Computed values

r2SCAN gives an H atom (neighbours In at 1.73 Å (which has 4 O); nearest O at 2.47 and 2.71 Å) at an O vacancy holding one H (charge -1; as H on metal; the missing O was bonded to 2 In and 1 Ga; nearest metals In at 2.0 Å, Ga at 2.2 Å, In at 2.3 Å, In at 3.4 Å and Ga at 3.6 Å) in amorphous In-Ga-Zn oxide (In:Ga:Zn = 3:1:1) (remark: such values missed their lab check, which had only other elements; a learned potential made the glass; metals trap two of the electrons, and in HSE06 such forms are almost never as stable as charge +1) a ²H quadrupole coupling constant C_Q of 0.056 MHz and a quadrupolar asymmetry parameter ηQ of 0.10.
r2SCAN gives an H atom (of a hydroxyl; nearest O at 0.978 and 2.09 Å; its O has In at 2.11 Å (which has 5 O), Ga at 2.18 Å (5 O), In at 2.29 Å (5 O)) at interstitial H (charge -1; as a hydroxyl; nearest metals Ga at 2.5 Å, In at 2.6 Å, In at 2.7 Å, Ga at 2.8 Å and In at 3.5 Å) in amorphous In-Ga mixed oxide with a molar In-to-Ga ratio of 2:1 (remark: such values missed their lab check, which had only other elements; a learned potential made the glass; it may ionize in a larger cell; metals trap two of the electrons, and in HSE06 such forms are almost never as stable as charge +1) a ²H quadrupole coupling constant C_Q of 0.256 MHz and a quadrupolar asymmetry parameter ηQ of 0.05.
LAK on r²SCAN geometries gives an H atom (neighbours Zn at 1.62 Å (which has 3 O), Zn at 1.69 Å (3 O); nearest O at 2.41 and 2.56 Å) at an O vacancy with one H 2.9 Å away (charge -1; as H on metal; the missing O was bonded to 1 Ga and 2 Zn; the metals nearest to the vacant site are Ga at 1.5 Å, Zn at 1.7 Å, Zn at 1.8 Å, Zn at 2.7 Å and Ga at 3.3 Å) in amorphous indium gallium zinc oxide with an atomic ratio of In:Ga:Zn = 1:3:6 (remark: such values missed their lab check, which had only other elements; a learned potential made the glass; metals trap two of the electrons, and in HSE06 such forms are almost never as stable as charge +1) a ²H quadrupole coupling constant C_Q of 0.078 MHz and a quadrupolar asymmetry parameter ηQ of 0.28.
LAK on r²SCAN geometries gives an H atom (neighbours Ga at 1.56 Å (which has 3 O); nearest O at 2.43 and 2.48 Å) at an O vacancy holding one H (charge +1; as H on metal; the missing O was bonded to 3 Ga; nearest metals Ga at 1.7 Å, Ga at 2.3 Å, Ga at 2.5 Å, Ga at 2.9 Å and Ga at 3.3 Å) in amorphous Ga-Zn oxide (Ga:Zn = 5:1) (remark: such values missed their lab check, which had only other elements; a learned potential made the glass) a ²H quadrupole coupling constant C_Q of 0.079 MHz and a quadrupolar asymmetry parameter ηQ of 0.18.
LAK on r²SCAN geometries predicts that an H atom (neighbours Ga at 1.64 Å (which has 4 O), Zn at 1.82 Å (3 O); nearest O at 2.73 and 2.80 Å) at an O vacancy holding two H (charge 0; as two H on metals; the missing O was bonded to 1 In, 1 Ga and 1 Zn; nearest metals Ga at 1.7 Å, Zn at 2.0 Å, In at 2.6 Å, Zn at 3.0 Å and In at 3.6 Å) in a-InGaZnO4 at a low density of 5.24 g/cm³ (remark: such values missed their lab check, which had only other elements; a learned potential made the glass; includes a lasting rearrangement of the glass) has a ²H quadrupole coupling constant C_Q of 0.073 MHz and a quadrupolar asymmetry parameter ηQ of 0.24.
HSE06 on r²SCAN geometries gives an H atom (of a hydroxyl; nearest O at 1.015 and 1.54 Å; its O has Ga at 1.95 Å (which has 3 O), In at 2.16 Å (5 O)) at interstitial H (charge -1; as a hydroxyl; nearest metals Ga at 2.3 Å, In at 2.4 Å, Ga at 2.6 Å, In at 2.6 Å and In at 3.4 Å) in amorphous In-Ga mixed oxide with a molar In-to-Ga ratio of 3:1 (remark: such values missed their lab check, which had only other elements; a learned potential made the glass; it may ionize in a larger cell; metals trap two of the electrons, and in HSE06 such forms are almost never as stable as charge +1) a ²H quadrupole coupling constant C_Q of 0.157 MHz and a quadrupolar asymmetry parameter ηQ of 0.15.
LAK on r²SCAN geometries gives an H atom (neighbours Zn at 1.83 Å (which has 4 O), In at 1.97 Å (5 O); nearest O at 2.42 and 2.52 Å) at interstitial H (charge -1; as H on metal; nearest metals Zn at 1.8 Å, In at 2.0 Å, Zn at 2.6 Å, Ga at 2.8 Å and Ga at 2.9 Å) in amorphous indium gallium zinc oxide with an atomic ratio of In:Ga:Zn = 1:3:2 (remark: such values missed their lab check, which had only other elements; a learned potential made the glass; usually not the lowest form at this charge) a ²H quadrupole coupling constant C_Q of -0.026 MHz and a quadrupolar asymmetry parameter ηQ of 0.79.
HSE06 on r²SCAN geometries gives an H atom (of a hydroxyl; nearest O at 0.975 and 1.92 Å; its O has In at 2.10 Å (which has 6 O), In at 2.26 Å (6 O), In at 2.32 Å (5 O); H at 2.17 Å) at two interstitial H from a split H2 (charge 0; as one H on metal and a hydroxyl; the metals nearest to either H are In at 1.9 Å, In at 2.0 Å, In at 2.5 Å, In at 2.6 Å and In at 2.7 Å) in amorphous indium gallium zinc oxide with an atomic ratio of In:Ga:Zn = 10:1:1 (remark: such values missed their lab check, which had only other elements; a learned potential made the glass) a ²H quadrupole coupling constant C_Q of 0.264 MHz and a quadrupolar asymmetry parameter ηQ of 0.04.
HSE06 on r²SCAN geometries predicts that an H atom (neighbours Zn at 1.74 Å (which has 3 O), Zn at 1.79 Å (4 O); nearest O at 2.54 and 2.56 Å) at interstitial H (charge -1; as H on metal; nearest metals Zn at 1.7 Å, Zn at 1.8 Å, Zn at 2.3 Å, Zn at 2.4 Å and Zn at 2.7 Å) in amorphous Ga-Zn mixed oxide with a molar Ga-to-Zn ratio of 1:1 (remark: such values missed their lab check, which had only other elements; a learned potential made the glass; usually not the lowest form at this charge; includes a lasting rearrangement of the glass) has a ²H quadrupole coupling constant C_Q of 0.038 MHz and a quadrupolar asymmetry parameter ηQ of 0.50.
HSE06 on r²SCAN geometries predicts that an H atom (neighbours Ga at 1.64 Å (which has 4 O), Ga at 2.13 Å (4 O); nearest O at 2.48 and 2.55 Å) at an O vacancy holding one H (charge -1; as H on metal; the missing O was bonded to 3 Ga; nearest metals Ga at 2.0 Å, Ga at 2.0 Å, Ga at 2.6 Å, Ga at 2.7 Å and Ga at 3.0 Å) in amorphous Ga2O3 (remark: such values missed their lab check, which had only other elements; a learned potential made the glass; metals trap two of the electrons) has a ²H quadrupole coupling constant C_Q of 0.068 MHz and a quadrupolar asymmetry parameter ηQ of 0.04.
r2SCAN gives an H atom (of a hydroxyl; nearest O at 1.010 and 1.49 Å; its O has Zn at 2.00 Å (which has 4 O), In at 2.16 Å (6 O), In at 2.29 Å (5 O)) at interstitial H (charge -1; as a hydroxyl; nearest metals Zn at 2.5 Å, Zn at 2.6 Å, Zn at 2.6 Å, Ga at 2.7 Å and In at 2.7 Å) in amorphous In-Ga-Zn oxide (In:Ga:Zn = 2:1:3) (remark: such values missed their lab check, which had only other elements; a learned potential made the glass; it may ionize in a larger cell; metals trap two of the electrons, and in HSE06 such forms are almost never as stable as charge +1) a ²H quadrupole coupling constant C_Q of 0.170 MHz and a quadrupolar asymmetry parameter ηQ of 0.01.
r2SCAN gives an H atom (neighbours Zn at 1.53 Å (which has 3 O), Ga at 2.00 Å (3 O); nearest O at 2.44 and 2.62 Å) at an O vacancy holding two H (charge 0; as two H on metals; the missing O was bonded to 1 In, 1 Ga and 1 Zn; nearest metals Ga at 1.8 Å, Zn at 1.9 Å, In at 2.2 Å, Ga at 3.2 Å and Ga at 3.5 Å) in amorphous In-Ga-Zn oxide (In:Ga:Zn = 3:2:1) (remark: such values missed their lab check, which had only other elements; a learned potential made the glass) a ²H quadrupole coupling constant C_Q of 0.079 MHz and a quadrupolar asymmetry parameter ηQ of 0.19.